Task: estimate the r2SCAN+rVV10 with HSE06 band edges result for S_{Ga} in InGaS3 (space group Cmc21).
Answer: ZPL position for hole capture by a center of charge -1 1.45 eV, reorganisation energy λ for hole capture by a centre of charge -1 0.45 eV, avg. phonon energy (h⁺ capture at q = -1) 22 meV, lower-bound estimate of the Huang–Rhys parameter S for hole trapping in charge state -1 20.2, classical barrier ΔEb for non-radiative hole capture in the -1 charge state 0.55 eV and emission peak energy for radiative hole capture in charge state -1 1.00 eV

Task: estimate the r²SCAN result for Ti3VN4 (110) (space group Cmmm) (outermost layer half a layer of Ti, subsurface 2 N).
Answer: surface energy 3.12 J m-2